Computed values

Ti-Fe-Au compound Ti$_9$Fe$_2$Au$_{16}$ [Imm2], middle impurity pair / r²SCAN / shortest Fe···Fe pair distance d$_{min}$: 3.435 Å